First-principles data

- YSc3Al4N8 in R-3m: DFT (PBE) volume 10.4 Å³ per atom